Computed values

Compound, Space group, Theory, Result
Y2Ni3IrSi4, P-4m2, r2SCAN meta-GGA, width of hyperbolic range 0.00 eV; mean interband ε2 from 800 to 2500 nm 25
Li2TlAlTe4, I-4, r2SCAN+rVV10 shifted to the HSE06 gap, refractive index at 589 nm (across c) 3.60; refractive index at 589 nm (along c) 3.81
Ni2RhPtGe2, P4mm, r2SCAN meta-GGA, interband ε2 (0.5 eV) 20; interband ε2 (0.75 eV) 26; interband ε2 (1 eV) 22; interband ε2 (1.25 eV) 24; interband ε2 (1.5 eV) 31; interband ε2 (2 eV) 22
NbMnRu2, P4/mmm, r2SCAN meta-GGA, plasma frequency 3.41 eV; rms Fermi velocity 4.41 ×10⁵ m/s; resistivity times mean free path 20.7 ×10⁻¹⁶ Ω m²; lowest plasma frequency 3.37 eV; highest plasma frequency 3.43 eV; resistivity times mean free path along best axis 19.3 ×10⁻¹⁶ Ω m²